First-principles data

| Crystal | Symmetry | Case | measured | Method | Remark | Theoretical E_gap [eV] |
|---|---|---|---|---|---|---|
| rhombohedral PbSb2Te4 | R-3m | sheet, 2-layer-thick film | - | hybrid DFT (HSE06) | - | 0.75 |
| PtSeTe | - | sheet | - | GLLB-SC | - | 1.32 |
| ScInGe2O7 | C2 | - | - | DFT (LDA) | - | 3.01 |
| tetragonal intermetallic LiCaMg2 | P4/mmm | (110) facet, 5.1 Å thin film | - | DFT-PBEsol | - | 0.00 |
| monoclinic P2Pb2S7 | C2 | (001) facet, 14.6 Å thin film | - | PW91 | - | 1.78 |
| β-germanium nitride | - | (0001) facet, 4.7 Å thin film | - | DFT-PBEsol | - | 0.38 |
| wurtzite gallium arsenide | - | - | GaAs (F-43m): band gap 1.43 eV (bulk) | rSCAN | - | 0.89 |
| monoclinic GeHfO8Zr2 | P2/m | - | - | HSE06@PBE | - | 4.15 |
| orthorhombic mercury cadmium telluride HgCdTe2 | Fdd2 | - | - | DFT-PBE | - | 0.00 |
| trigonal Al2AsSb | P3m1 | (11-20) facet, 8.4 Å thin film | - | PBE+D3 | - | 1.32 |
| strontium | - | (311) film, thickness of about 8 Å, with substitution of the outermost Sr by Pb | - | hybrid DFT (HSE06) | doubtful: the step to a band edge, which was taken from another method's bands, may not hold here | 0.00 |
| NaBiSSe | R3m | - | - | DFT-PBEsol | - | 1.17 |
| trigonal intermetallic CaMg2Bi2 | P-3m1 | (0001) facet, 15.2 Å thin film | - | HSE06@PBE | - | 1.24 |
| rhombohedral indium gallium antimonide InGa4Sb5 | R3m | (11-20) facet, 8.9 Å thin film | - | PBE+D3(BJ) | - | 0.65 |
| Cd2Hg2SeTe3 | P3m1 | (11-20) surface, 11.3 Å film | - | DFT-PBEsol | - | 0.80 |
| rhombohedral zinc aluminum carbide ZnAl3C3 | R3m | (11-20) facet, 6.8 Å thin film | - | DFT (r2SCAN) | - | 0.00 |
| tetragonal scandium aluminum nitride ScAlN2 | P4/mmm | (110) facet, 12.9 Å thin film | - | DFT (LDA) | - | 1.13 |
| tetragonal ClCs4F2I | P4/m | - | - | GW (G0W0@PBE) | - | 5.53 |
| InGaAsSb | P3m1 | (11-20) surface, 8.7 Å film | - | DFT-PBE | - | 0.90 |
| rhombohedral Al4AsP2Sb | R3m | (11-20) facet, 4.0 Å thin film | - | HSEsol | - | 2.57 |
| orthorhombic Al3B2P5 | Imm2 | - | - | DFT-PBE | - | 0.58 |
| zinc-blende GaN | F-43m | (110) surface, 9.5 Å film | bulk GaN (zinc-blende, F-43m): band gap 3.27 eV (approximate value) | PBE0@PBE | - | 3.44 |
| monoclinic O4SbY | P2/c | - | - | HSE06@PBE | - | 4.22 |
| gallium aluminum antimonide Ga3Al2Sb5 | - | (11-20) film, approximately 9 Å thick, {110} in cubic notation | - | HSE06@PBE | - | 1.22 |
| chalcopyrite CuInSe2 | I-42d | (110) surface, 8.2 Å film | bulk CuInSe2 (I-42d): band gap 1.03 eV | DFT-PBEsol | - | 0.65 |
| orthorhombic intermetallic Mg3Ag | Immm | - | Mg3Ag (phase not stated): band gap 0 eV (metallic, no gap) | DFT (r2SCAN) | - | 0.00 |
| rhombohedral intermetallic GaAl | R-3m | (10-10) facet, 6.7 Å thin film | - | PBE+D3 | - | 0.00 |
| monoclinic GaN2OP | Cm | - | - | PBE0@PBE | - | 6.37 |
| monoclinic zinc metaphosphate | C2/c | (001) facet, 9.5 Å thin film | - | HSE06@PBE | - | 4.34 |
| NaGaS2 | I-42d | - | - | HSE06@PBE | - | 3.62 |
| monoclinic GeN2OSi | Cm | (010) facet, 6.0 Å thin film | - | r2SCAN+rVV10 | - | 2.43 |
| ScGa2PO7 | Cm | - | - | DFT (LDA) | - | 4.06 |